{"formula": "hydroxylated α-Al2O3(0001) (15.3 bridging OH/nm²)", "case": "band of the Mo-F stretch of F bonded to Mo (mixed with the bend of OH bonded to two Al; the lower in wavenumber of 2 such; one mode per cell) at the reacting site before the step O-H* + O-MoF5* → (O)2MoF4* + HF (earlier: MoF6 binds at O-H and loses F as HF), A_cell = 1.4 nm²", "xc": "PBEsol", "remark": "such values missed their lab check in r2SCAN+rVV10; less sure, as it couples to atoms that were held", "harmonic wavenumber [cm-1]": 561}
{"formula": "ordered Hf0.5Zr0.5O2", "sg": "Pc", "case": "vacancy–H complex (V_O–H_i), polar orthorhombic phase, Hf and Zr in alternate (001) planes, charge -2, at a 3-fold site of O, C1 symmetry, local vibrational mode: the highest of 2", "xc": "RPBE at r²SCAN's lattice", "harmonic wavenumber [cm-1]": 1583}
{"formula": "otherwise H-terminated Si(110)", "case": "band of the bend of GeH bonded to Ge and two Si (2 modes per cell) at the reacting site after the step SiH2Cl2(g) → SiHCl2* + H* (at two bonded surface atoms (bare Ge and bare Ge)), A_cell = 1.3 nm²", "xc": "r²SCAN+rVV10", "remark": "the product may have lower forms", "harmonic wavenumber (intensity-weighted mean) [cm-1]": 582, "harmonic wavenumber with D in place of H [cm-1]": 416}
{"formula": "GaN(0001), with OH on three in four of the top Ga atoms and H2O on the rest", "case": "band of the Ga-O stretch of OH2 bonded to Ga (mixed with the torsion of OH bonded to Ga; 3 modes per cell), 1.0 nm² cell", "xc": "rev-vdW-DF2", "remark": "the slab has an unscreened polarization field", "harmonic wavenumber (intensity-weighted mean) [cm-1]": 470}
{"formula": "amorphous SiO2 with 4.1 OH per nm²", "case": "band of the rock of CH2 bonded to C and Si (the higher in wavenumber of 2 such; one mode per cell) at the reacting site after the step O-H* + Si(nPr)(OMe)3 → O-Si(nPr)(OMe)2* + MeOH, 1.5 nm² cell", "xc": "r²SCAN+rVV10", "remark": "such values missed their lab check in r2SCAN+rVV10; one small patch, and a learned potential made the glass; the product may have lower forms", "harmonic wavenumber [cm-1]": 824}
{"formula": "monoclinic gallia", "case": "vacancy–H complex (V_Ga–H_i), charge -2, at a 4-fold site of Ga, 4-fold site of Ga and a 4-fold site of Ga, C1 symmetry, local vibrational mode: the 2nd highest of 2, a bend or wag of H across its bond to O", "xc": "PBEsol at r²SCAN's lattice", "harmonic wavenumber [cm-1]": 879}
{"formula": "cubic Sc2O3", "sg": "Ia-3", "case": "N on O's site next to a vacancy of Sc, charge +2, C1 symmetry, local vibrational mode: the 3rd highest of 3", "xc": "RPBE at r²SCAN's lattice", "remark": "its lab check passed, but had no case like this", "harmonic wavenumber [cm-1]": 797}
{"formula": "4H-silicon carbide", "sg": "P63mc", "case": "N–O complex (N_i–O_i), 4H polytype, charge -1, Cs symmetry, local vibrational mode: the highest of 5, mainly a stretch of C-N", "xc": "r2SCAN", "harmonic wavenumber [cm-1]": 1271, "harmonic wavenumber (¹⁵N in place of ¹⁴N at the defect's N) [cm-1]": 1244, "harmonic wavenumber (¹³C in place of ¹²C at a C 1.42 Å from the defect's N) [cm-1]": 1256}
{"formula": "pristine (0001) face of beta-Si3N4", "case": "band of the umbrella of CH3 bonded to C (mixed with the wag of CH2 bonded to C and N; 6 modes per cell) at the reacting site after the step Hf(NEtMe)4 → Hf(NEtMe)3* + NEtMe*, A_cell = 1.5 nm²", "xc": "r²SCAN+rVV10", "remark": "such values missed their lab check in r2SCAN+rVV10; the product may have lower forms", "harmonic wavenumber (intensity-weighted mean) [cm-1]": 1377}
{"formula": "IGZO", "sg": "P2/m", "case": "F–N complex (F_O–N_O), Ga and Zn ordered in rows, charge 0, C1 symmetry, local vibrational mode: the only one", "xc": "PBEsol at r²SCAN's lattice", "remark": "its lab check passed, but had no case like this", "harmonic wavenumber [cm-1]": 728}
{"formula": "gaseous OsS3", "case": "name: osmium trisulfide", "xc": "ωB97X-D3(BJ)", "harmonic wavenumber (mode 1 of 6 in ascending order) [cm-1]": 102, "harmonic wavenumber (mode 2 of 6 in ascending order) [cm-1]": 172, "harmonic wavenumber (mode 3 of 6 in ascending order) [cm-1]": 172, "harmonic wavenumber (mode 4 of 6 in ascending order) [cm-1]": 591, "harmonic wavenumber (mode 5 of 6 in ascending order) [cm-1]": 600, "harmonic wavenumber (mode 6 of 6 in ascending order) [cm-1]": 600}
{"formula": "gaseous AlClBr2", "case": "name: dibromochloroaluminium", "xc": "ωB97X-D3(BJ)", "harmonic wavenumber (mode 1 of 6 in ascending order) [cm-1]": 98, "harmonic wavenumber (mode 2 of 6 in ascending order) [cm-1]": 118, "harmonic wavenumber (mode 3 of 6 in ascending order) [cm-1]": 185, "harmonic wavenumber (mode 4 of 6 in ascending order) [cm-1]": 285, "harmonic wavenumber (mode 5 of 6 in ascending order) [cm-1]": 530, "harmonic wavenumber (mode 6 of 6 in ascending order) [cm-1]": 607}